DFT results

| Crystal | Space group | System | Functional | Remark | Result |
|---|---|---|---|---|---|
| alpha-MoB2 | No. 191 | - | optB86b-vdW | - | DOS near EF (about ±0.2 eV) 0.501 states/eV per atom; Fermi velocity averaged over the Fermi surface 6.315 10⁵ m/s; orientationally averaged unscreened plasma frequency 8.201 eV; Drude ħω_p (ab-plane component) 7.890 eV; unscreened plasma frequency along c 8.790 eV; direction-averaged ρλ 5.182 10⁻¹⁶ Ω m² |
| Zr2CN | No. 160 | - | DFT (PBEsol) | - | DOS near EF (about ±0.2 eV) 0.390 states/eV per atom; Fermi velocity averaged over the Fermi surface 4.476 10⁵ m/s; orientationally averaged unscreened plasma frequency 3.950 eV; Drude ħω_p (ab-plane component) 3.865 eV; unscreened plasma frequency along c 4.114 eV; direction-averaged ρλ 15.95 10⁻¹⁶ Ω m² |
| ThCr2Si2-type Ir2YSi2 | - | - | DFT (r2SCAN) | - | DOS near EF (about ±0.2 eV) 0.309 states/eV per atom; orientationally averaged unscreened plasma frequency 4.448 eV; Drude ħω_p (ab-plane component) 3.816 eV; unscreened plasma frequency along c 5.498 eV; direction-averaged ρλ 16.84 10⁻¹⁶ Ω m²; in-plane ρλ product 21.26 10⁻¹⁶ Ω m² |
| MoCu | P4/nmm | - | LAK | - | DOS near EF (about ±0.2 eV) 0.507 states/eV per atom; Fermi velocity averaged over the Fermi surface 4.625 10⁵ m/s |
| fcc La | - | +2% (001) biaxial strain, out-of-plane dimension fixed | DFT (PBEsol) | - | DOS near EF (about ±0.2 eV) 1.854 states/eV per atom; Fermi velocity averaged over the Fermi surface 4.395 10⁵ m/s; orientationally averaged unscreened plasma frequency 5.762 eV; Drude ħω_p (ab-plane component) 5.756 eV; unscreened plasma frequency along c 5.774 eV; direction-averaged ρλ 7.276 10⁻¹⁶ Ω m² |
| AgCd | Pm-3m | -1.2% uniaxial strain along [111] | DFT (r2SCAN) | - | DOS near EF (about ±0.2 eV) 0.240 states/eV per atom; Fermi velocity averaged over the Fermi surface 16.11 10⁵ m/s; orientationally averaged unscreened plasma frequency 9.322 eV; Drude ħω_p (ab-plane component) 9.288 eV; unscreened plasma frequency along c 9.390 eV; direction-averaged ρλ 9.053 10⁻¹⁶ Ω m² |
| Al4PN3 | No. 160 | - | DFT (PBEsol) | - | DOS near EF (about ±0.2 eV) 0.137 states/eV per atom; VRH shear modulus G 66.03 GPa; polycrystalline Young's modulus (Hill) 172.4 GPa; C11 246.5 GPa; C12 74.98 GPa; C13 91.41 GPa |
| Al2NiRh | No. 123 | - | DFT (PBE) | - | DOS near EF (about ±0.2 eV) 0.447 states/eV per atom; Fermi velocity averaged over the Fermi surface 4.406 10⁵ m/s |
| B2 AlIr | - | at a pressure of 2 GPa | DFT (PBEsol) | doubtful | DOS near EF (about ±0.2 eV) 0.228 states/eV per atom |
| Al2Nb4CN | No. 164 | - | WC | - | DOS near EF (about ±0.2 eV) 0.400 states/eV per atom |
| MgSb2 | No. 140 | - | DFT (PBEsol) | - | DOS near EF (about ±0.2 eV) 0.446 states/eV per atom; orientationally averaged unscreened plasma frequency 5.940 eV; Drude ħω_p (ab-plane component) 5.211 eV; unscreened plasma frequency along c 7.178 eV; direction-averaged ρλ 13.17 10⁻¹⁶ Ω m²; in-plane ρλ product 16.59 10⁻¹⁶ Ω m² |
| rock-salt ScS | Fm-3m | +2.4% uniaxial strain along [001] | DFT (LDA) | - | DOS near EF (about ±0.2 eV) 0.528 states/eV per atom; Fermi velocity averaged over the Fermi surface 7.133 10⁵ m/s |
| B2 ZrRu | Pm-3m | - | DFT (PBE) | - | DOS near EF (about ±0.2 eV) 0.314 states/eV per atom; Fermi velocity averaged over the Fermi surface 6.586 10⁵ m/s; VRH shear modulus G 80.10 GPa; polycrystalline Young's modulus (Hill) 209.7 GPa; C11 333.8 GPa; C12 107.9 GPa |
| hcp Os | - | +1.6% biaxial strain parallel to (0001) | DFT (PBEsol) | - | DOS near EF (about ±0.2 eV) 0.601 states/eV per atom; Fermi velocity averaged over the Fermi surface 7.806 10⁵ m/s; orientationally averaged unscreened plasma frequency 8.299 eV; Drude ħω_p (ab-plane component) 7.709 eV; unscreened plasma frequency along c 9.370 eV; direction-averaged ρλ 5.680 10⁻¹⁶ Ω m² |
| NbTiCP | No. 123 | - | revPBE | - | DOS near EF (about ±0.2 eV) 0.494 states/eV per atom; Fermi velocity averaged over the Fermi surface 5.963 10⁵ m/s |
| double perovskite IrLaBa2O6 | No. 148 | - | DFT (PBE) | - | DOS near EF (about ±0.2 eV) 0.353 states/eV per atom; electron spin polarization in an energy window around EF -95.08 %; maximum local spin moment 0.810 μB |